Simulation summary

theta-Al2O3 in C2/m, vacancy of O, charge -1, spin 1/2, on the O site with 3 Al at a mean 1.79 Å, about Cs symmetry, nucleus: O with 4 Al at 1.88 to 1.98 Å, 4.4 Å from the atom with the most spin, mean of 2 alike
functional: r²SCAN on HSE06 geometries
quadrupolar coupling constant χ of oxygen-17: -0.43 MHz
spin density integrated over the atom's Voronoi cell: 0.032 electrons

AlMe2Cl adsorbed on GaAs(100)-(2×2), ending in As-S pairs, 0.78 intact molecules per nm²
functional: ωB97M-V//r²SCAN+rVV10
remark: not checked against measurements; counts from the monomer, though the vapour can be largely dimers
E$_{ads}$ (negative for stable adsorption): -1.34 eV

gas-phase dissociation SiMe2(NEtMe)⁺ → SiMe2⁺ + NEtMe
functional: ωB97M-V//ωB97X-D3(BJ)
remark: not checked against measurements
reaction energy for dissociation at 0 K: 5.23 eV

clean CoSi$_{2}$(111) terminated by a Si-Co-Si trilayer, reaction BuSH → SBu* + H* (by S-H scission; BuSH = butanethiol), 1.10 nm² surface unit cell
functional: r²SCAN+rVV10
remark: this method missed its lab check on barriers
activation barrier relative to the adsorbed state: 0.44 eV
transition-state energy relative to the separated reactants: -0.86 eV

cubic C in Fd-3m, Mg$_{C}$ defect, charge -1, spin 1/2, about C3v symmetry, nucleus: C with 3 C at 1.48 to 1.49 Å and 1 Mg at 1.83 Å, 3.03 Å from the atom with the most spin, mean of 3 alike
functional: r²SCAN on HSE06 geometries
remark: in a test radical the isotropic part was over 25% off the all-electron value
isotropic ¹³C hyperfine coupling constant: 6.80 MHz
dipolar ¹³C hyperfine coupling constant T (A∥ = a$_{iso}$ + 2T): 6.16 MHz

pristine Pt(111), reaction [C6H15O3Si]* + MoO2Cl2 → Cl* + [C6H15O3Si]MoO2Cl* at a full inhibitor layer of trimethoxy(propyl)silane (bound by Si(nPr)(OMe)3 → SiC6H15O3* + ½ H2; 1.8 per nm²), 1.67 nm² slab cell, gas phase at 10 Pa
functional: transition-state theory on r²SCAN+rVV10
remark: not checked against measurements; from a constrained structure, not a true saddle; the top may be a constrained point on the way into the layer; with estimated vibrations
log10 of the pre-exponential factor for the reaction from the adsorbed state in s⁻¹ at 400 °C: 13.1
lg(k/s⁻¹) for the reaction starting from the adsorbed state, 400 °C: 11.3

gaseous GaMe2(CH2tBu), name: dimethyl(neopentyl)gallium
functional: r²SCAN-D4//ωB97X-D3(BJ)
remark: not checked against measurements; the ion is at best metastable
adiabatic electron affinity (AEA): 0.08 eV
first VDE of the corresponding monoanion: 0.88 eV

O vacancy near the a-SiO$_{2}$/monolayer-MoS$_{2}$ interface, layer: amorphous SiO$_{2}$, distance from interface 1: 2.7 Å, bonded atoms: 2 Si
functional: HSE06+D3(BJ)
remark: one site in one model
net spin moment, q = 0: 0.00 μ_B
shortest Si-Si distance across the vacancy in charge state 0: 2.43 angstrom